| compound | space group | system | theory | remark | result |
|---|---|---|---|---|---|
| rutile GeO2 | P42/mnm | Ni on Ge's site, charge -1, spin 1/2, about D2h symmetry, nucleus: O with 2 Ge at 1.85 to 1.88 Å and 1 Ni at 1.88 Å, 1.88 Å from the atom with the most spin, mean of 4 alike | HSE06 | - | p contribution to the site's PAW-sphere spin magnetisation -0.013 electrons |
| cleavage of the Ge–O bond by aqueous F⁻ in the Ge(OH)3-OGe(OH)3 cluster model of GeO2 | - | 6 further explicit waters, etchant at 1 mol/L, associative path | LC-ωPBE-D3(BJ)/SMD//B3LYP-D4 | this method missed its lab check | G(reactant complex) − G(separated reactants) at 25 °C -3.9 kJ/mol; Gibbs free energy change at 25 °C from the separated reactants to transition state 1 (Ge-F bond-forming step) 14.4 kJ/mol; relative Gibbs energy of the intermediate adduct (25 °C, separated reactants taken as zero) -13.3 kJ/mol; relative free energy of TS2 at 25 °C (Ge-O cleavage, separated reactants taken as zero) 41.3 kJ/mol; Gibbs free energy of the product complex relative to the separated reactants at 25 °C 3.4 kJ/mol |
| orthorhombic Sb2Se3 | Pnma | Au on Sb's site, on the 4c site with 6 Se neighbours at a mean 2.95 Å, with the pure elements as reservoirs | r2SCAN+rVV10 with HSE06 band edges | not checked against measurements | midgap formation energy 1.19 eV; defect charge state q (EF at midgap) -1 e |
| SiO2/Si(001) stack (structure 3) | - | O atom (bonded to 2 Si at 1.61 to 1.62 Å with an angle of 155°; 4.1 Å from the defect's centre; 0.3 Å into the amorphous SiO2 from the interface) at a Si vacancy with added 3 H (charge 0; spin moment 1 μB; 3.3 Å into the Si from the interface) in a stack | PBEsol ΔSCF on HSE06 geometries | atoms' shifts narrowly missed their lab check; one small model of the interface | initial-state contribution to the O 1s core-level shift relative to the mean line position inside defect-free amorphous SiO2 -0.11 eV; core-hole relaxation contribution to the O 1s chemical shift vs. the defect-free a-SiO2 interior average -0.85 eV |
| aminated monoclinic HfO2(001) slab with 3.8 NH2 and 3.8 OH per nm², both in bridge sites | - | F atom (bonded to Si, and to Hf of the surface) of intact adsorbed SiF4, coverage 0.95 per nm² | r2SCAN on r2SCAN+rVV10 geometries | the surface is metastable, as it has a lower form | Bader charge on F in the ground state -0.83 e; final-state Bader charge of F, including the core-hole charge -0.04 e; increase in the adsorbate's Bader electron population with the core hole (an overestimate of the charge transfer) 0.17 |
| monoclinic zirconium dioxide | P21/c | substitutional N impurity at the O site paired with a substitutional Nb impurity at the Zr site, charge -1, spin 1/2, on the O site with 4 Zr at a mean 2.21 Å, about C1 symmetry, nucleus: Zr with 6 O at 2.07 to 2.31 Å and 1 N at 2.19 Å, 3.34 Å from the atom with the most spin | r2SCAN on HSE06 geometries | hardly checked against measurements for such a metal; the isotropic part is numerically unsure by about 3 MHz; the isotropic part lacks core polarization; in a test radical the isotropic part was over 25% off the all-electron value | ⁹¹Zr isotropic hyperfine coupling constant -2.71 MHz |
| initially adsorbate-free Cu(110) slab with Br added at an areal density of 8.4 nm⁻² | - | recoil ejection of Br from the surface, kick along the outward normal to the Br atom, which has 2 Br-Cu bonds to the surface and is outermost, 0.72 nm² cell at 0 K | r2SCAN molecular dynamics | this method missed its lab check on differences between elements' cohesive energies; may be off, as the trajectory didn't conserve energy well; the fragment may still share charge with the slab where its flight was stopped | threshold energy for recoil ejection 3.28 eV; Eth(recoil)/E_removal(frozen atoms) 1.11 |
| LaF3(s) | P-3c1 | etch reaction LaF3(s) + NH3(g) → LaF2(NH2)(g) + HF(g) | ωB97M-V//r2SCAN+rVV10 | only r2SCAN+rVV10 has a lab check's verdict | ΔE_rxn per atom removed (overall reaction) 6.26 eV |
| gaseous PMe2(tBu) | - | name: (tert-butyl)dimethylphosphine | binary-encounter-Bethe (BEB) theory on G0W0 levels//ωB97X-D3(BJ) | not checked against measurements | Maxwellian EII rate coefficient at kT_e = 2 eV 7e-16 m³/s; Maxwellian EII rate coefficient at kT_e = 3 eV 5.1e-15 m³/s; Maxwellian EII rate coefficient at kT_e = 5 eV 3.2e-14 m³/s; Maxwellian EII rate coefficient at kT_e = 10 eV 1.6e-13 m³/s |
| reaction Ti(N(CH3)2)3(Cp)* → Ti(CH3NCH2)(N(CH3)2)2(Cp)* + H* on Si-terminated C49-TiSi2(021) (axes a < c < b) | - | - | optB88-vdW//rev-vdW-DF2 | this method puts whole depositions too far uphill | ΔE of reaction with adsorbates at infinite separation -0.25 eV |
| 4H-silicon carbide | P63mc | substitutional Mg impurity at the Si site paired with a substitutional P impurity at the C site, 4H polytype, charge -1, on the C site with 4 Si at 1.89 Å and the Si site with 4 C at 1.88 to 1.89 Å | r2SCAN | such values missed their lab check | C 1s ΔBE (initial state, defective minus perfect crystal, 2-atom average at 2.4 Å from the defect center) -1.67 eV; initial-state C 1s core-level binding energy shift relative to the pristine crystal for an atom 2.5 Å from the defect center -1.62 eV; C 1s ΔBE (initial state, defective minus perfect crystal, 2-atom average at 3.4 Å from the defect center) -0.28 eV; initial-state C 1s core-level binding energy shift relative to the pristine crystal for an atom 3.7 Å from the defect center -0.19 eV |
| tetragonal (P42/nmc) HfO2 with La on 12.5% of the cation sites and compensating vacancies on 3.12% of the O sites, with the dopants clustered on neighbouring sites | - | stress-free, Hf28La4O62 cell | PBEsol | the same calculation in r2SCAN+rVV10 missed its lab check; the polar phase is strongly distorted; the tetragonal cell is distorted, and is tetragonal only on average | total energy relative to the ferroelectric orthorhombic phase (Pca21) -17.1 meV per formula unit |
| Al diffusion along the Σ7(321)[-111] STGB in fcc Rh | - | - | r2SCAN | this method missed its lab check | energy of the segregated solute minus that at its most stable site in bulk Rh -0.12 eV |
| O/Ru(0001) at θ = 1/4 ML, hcp hollow sites, (2×2) | - | band of the antisymmetric Pt-C stretch of CH3 bonded to Pt (one mode per cell) at the reacting site after the step Pt(MeCp)Me3 → Pt(MeCp)Me2* + Me*, 1.0 nm² cell | r2SCAN+rVV10 | not checked against measurements; the product may have lower forms | IR intensity per cell with the field normal to the surface 0.2 km/mol |
| a 2-atom Sb cluster on TiN(111), with a full layer of F in the places of the next N | - | lowest heaped or upright form | r2SCAN+rVV10 | an idealized termination | minimum Sb–Sb distance within the cluster 2.48 Å; nearest-neighbour distance to surface F 3.51 Å; sum of the Bader charges of the cluster atoms 0.04 e; cluster net spin magnetic moment from Hirshfeld analysis 0.0 Bohr magnetons; cluster adhesion energy referenced to the unrelaxed gas-phase cluster in its supported shape (positive means bound) 0.22 eV |
| gaseous Si(NMe2)3(NEtMe) | - | name: tris(dimethylamino)(ethylmethylamino)silane | binary-encounter-Bethe (BEB) theory on G0W0 levels//ωB97X-D3(BJ) | not checked against measurements | σ_ion (total, electron impact, 8 eV) 0.00715 Å²; σ_ion (total, electron impact, 10 eV) 1.14 Å²; σ_ion (total, electron impact, 12 eV) 2.49 Å²; σ_ion (total, electron impact, 15 eV) 6.28 Å²; σ_ion (total, electron impact, 20 eV) 15.3 Å²; σ_ion (total, electron impact, 30 eV) 28.5 Å² |